a Si dangling bond (backed by three O) with added H near the interface of SiO2 on Si(001) under 1.5% biaxial compression, 3.3 Å into the amorphous SiO2 from interface 2 by r2SCAN meta-GGA (remark: one site in one model; this method missed its lab check) => Si-H bond length (charge state 0) 1.465 Å, harmonic Si-H stretch wavenumber (charge state 0) 2312 cm-1, anharmonic Si-H stretch wavenumber (charge state 0) 2247 cm-1, harmonic Si-D stretch wavenumber (charge state 0) 1663 cm-1, anharmonic Si-D stretch wavenumber (charge state 0) 1629 cm-1